Calculations on Cr2Ti3N5 (100) in C2/m, #12 (film thickness 12.6 Å) with DFT-PBEsol yield an average nearest-neighbor distance of 1.982 Å, a slab thickness between the outermost nuclei of 11.44 Å and a min. internuclear distance of 1.863 Å.
Calculations on the (100) surface of Ag3PS4 in Pmn21 (7.5 Å film) with DFT-PBEsol yield an average nearest-neighbor distance of 2.193 Å, a slab thickness between the outermost nuclei of 7.228 Å and a min. internuclear distance of 2.021 Å.
Calculations on CoVSi (100) in Pnma, #62 (film thickness 11.9 Å) with DFT-PBE yield an average nearest-neighbor distance of 2.332 Å, a slab thickness between the outermost nuclei of 11.68 Å and a min. internuclear distance of 2.241 Å.
Calculations on CdPb3S4 (11-20) in R-3m, #166 (film thickness 8.2 Å) with DFT-PBEsol yield an average nearest-neighbor distance of 2.647 Å, a slab thickness between the outermost nuclei of 6.457 Å and a min. internuclear distance of 2.510 Å.
With DFT-PBEsol, we obtain for ordered PbS0.2Se0.8 (110) in I4/mmm, #139 (film thickness 12.1 Å) an average nearest-neighbor distance of 2.857 Å, a slab thickness between the outermost nuclei of 9.096 Å and a min. internuclear distance of 2.730 Å.
Calculations on hexagonal close-packed elemental lead (0001) (film thickness 14.6 Å) with DFT-PBEsol yield an average nearest-neighbor distance of 3.411 Å, a slab thickness between the outermost nuclei of 11.41 Å and a min. internuclear distance of 3.404 Å.
Calculations on the (100) surface of ZrO2 in P42/nmc (7.2 Å film) with DFT-PBEsol yield an average nearest-neighbor distance of 2.001 Å, a slab thickness between the outermost nuclei of 5.660 Å and a min. internuclear distance of 1.983 Å.
Calculations on the (001) surface of AlN in Fm-3m (10.1 Å film) with DFT-PBEsol yield an average nearest-neighbor distance of 2.012 Å, a slab thickness between the outermost nuclei of 8.177 Å and a min. internuclear distance of 1.997 Å.
With DFT-PBE, we obtain for the (001) surface of bcc Fe in Im-3m (14.2 Å film) an average nearest-neighbor distance of 2.447 Å, a slab thickness between the outermost nuclei of 12.79 Å and a min. internuclear distance of 2.440 Å.
With DFT-PBEsol, we obtain for a slab model of the (110) surface of Si2N2O (disilicon dinitride oxide) (around 9 angstroms thick, outermost nitrogen swapped out for phosphorus) an average nearest-neighbor distance of 1.708 Å, a distance between the outermost atomic planes of 9.344 Å and a nearest-neighbor distance between a substituted site and the rest of the film of 2.103 Å.
With DFT-PBE, we obtain for ordered Ga0.75Al0.25As (010) in Cm, #8 (film thickness 4.1 Å) an average nearest-neighbor distance of 2.434 Å, a slab thickness between the outermost nuclei of 2.507 Å and a min. internuclear distance of 2.428 Å.
Calculations on HfCo2Si2 (100) in I4/mmm, #139 (film thickness 7.5 Å) with DFT-PBE yield an average nearest-neighbor distance of 2.344 Å, a slab thickness between the outermost nuclei of 5.933 Å and a min. internuclear distance of 2.207 Å.
With DFT-PBEsol, we obtain for anti-CdI2-type ditantalum carbide (10-10) (film thickness 10.7 Å) an average nearest-neighbor distance of 2.143 Å, a slab thickness between the outermost nuclei of 9.376 Å and a min. internuclear distance of 2.089 Å.
Calculations on rock-salt hafnium(III) nitride (001) in Fm-3m, #225 (film thickness 18.2 Å) with DFT-PBE yield an average nearest-neighbor distance of 2.239 Å, a slab thickness between the outermost nuclei of 16.08 Å and a min. internuclear distance of 2.149 Å.
Calculations on ordered CdS0.2Te0.8 (11-20) in R3m, #160 (film thickness 9.2 Å) with DFT-PBE yield an average nearest-neighbor distance of 2.731 Å, a slab thickness between the outermost nuclei of 7.608 Å and a min. internuclear distance of 2.506 Å.
With DFT (LDA), we obtain for the (010) surface of PdPTe in Cm (9.1 Å film) an average nearest-neighbor distance of 2.426 Å, a slab thickness between the outermost nuclei of 7.367 Å and a min. internuclear distance of 2.303 Å.
Calculations on VTiSi2 (100) in Immm, #71 (film thickness 6.8 Å) with DFT-PBEsol yield an average nearest-neighbor distance of 2.504 Å, a slab thickness between the outermost nuclei of 5.230 Å and a min. internuclear distance of 2.423 Å.
Calculations on a (110)-oriented surface of NbC (columbium carbide) in F-43m, #216 (film thickness 5.1 Å) with DFT-PBEsol yield an average nearest-neighbor distance of 2.025 Å, a slab thickness between the outermost nuclei of 3.543 Å and a min. internuclear distance of 2.007 Å.
Calculations on the (11-20) surface of WC-type NbN in P-6m2 (11.7 Å film) with DFT (LDA) yield an average nearest-neighbor distance of 2.147 Å, a slab thickness between the outermost nuclei of 10.03 Å and a min. internuclear distance of 2.032 Å.
With DFT-PBEsol, we obtain for the (100) surface of PtNiGeSi in Pmn21 (7.0 Å film) an average nearest-neighbor distance of 2.329 Å, a slab thickness between the outermost nuclei of 5.621 Å and a min. internuclear distance of 2.221 Å.
With DFT-PBEsol, we obtain for the (100) surface of θ-Al2O3 in C2/m (11.5 Å film) an average nearest-neighbor distance of 1.792 Å, a slab thickness between the outermost nuclei of 9.628 Å and a min. internuclear distance of 1.756 Å.
Calculations on CuYAs2 (100) in P4/nmm, #129 (film thickness 5.8 Å) with DFT-r2SCAN yield an average nearest-neighbor distance of 2.606 Å, a slab thickness between the outermost nuclei of 4.419 Å and a min. internuclear distance of 2.361 Å.
Calculations on rhombohedral trinickel disulphide (10-11) (film thickness 4.1 Å) with DFT-PBE yield an average nearest-neighbor distance of 2.212 Å, a slab thickness between the outermost nuclei of 2.075 Å and a min. internuclear distance of 2.201 Å.
Calculations on HfTi2CN2 (110) in I4/mmm, #139 (film thickness 6.6 Å) with DFT-PBE yield an average nearest-neighbor distance of 2.102 Å, a slab thickness between the outermost nuclei of 4.625 Å and a min. internuclear distance of 2.008 Å.
With DFT-PBEsol, we obtain for NiAs-type SnPt (10-10) (film thickness 14.3 Å) an average nearest-neighbor distance of 2.700 Å, a slab thickness between the outermost nuclei of 12.68 Å and a min. internuclear distance of 2.688 Å.
With DFT-PBEsol, we obtain for a (11-20)-oriented surface of ZnGeAs2 (zinc germanium diarsenide) in R3m, #160 (film thickness 8.0 Å) an average nearest-neighbor distance of 2.394 Å, a slab thickness between the outermost nuclei of 6.938 Å and a min. internuclear distance of 2.337 Å.
With DFT-PBE, we obtain for HgGa (001) in P213, #198 (film thickness 11.4 Å) an average nearest-neighbor distance of 2.772 Å, a slab thickness between the outermost nuclei of 9.525 Å and a min. internuclear distance of 2.629 Å.
With DFT-PBE, we obtain for the (010) surface of Al2PAs in Cm (6.0 Å film) an average nearest-neighbor distance of 2.382 Å, a slab thickness between the outermost nuclei of 4.525 Å and a min. internuclear distance of 2.333 Å.
Calculations on SnCdLi (11-20) in P63/mmc, #194 (film thickness 7.2 Å) with DFT-PBEsol yield an average nearest-neighbor distance of 2.909 Å, a slab thickness between the outermost nuclei of 5.292 Å and a min. internuclear distance of 2.847 Å.
Calculations on a 2D sheet of ordered Cd0.5Zn0.5Cl2 in C2/m, #12 (1 monolayer) with PBE+D3(BJ) yield an average nearest-neighbor distance of 2.514 Å, a distance between the outermost atomic planes of 3.014 Å, a length of lattice vector a of 3.686 Å and a unit-cell parameter b of 12.81 Å.
Calculations on Ni3Pd (100) in Pmmn, #59 (film thickness 4.1 Å) with DFT-PBEsol yield an average nearest-neighbor distance of 2.437 Å, a slab thickness between the outermost nuclei of 2.312 Å and a min. internuclear distance of 2.396 Å.
With DFT-PBE, we obtain for AuCd-type PtMo (100) (film thickness 4.5 Å) an average nearest-neighbor distance of 2.619 Å, a slab thickness between the outermost nuclei of 2.347 Å and a min. internuclear distance of 2.575 Å.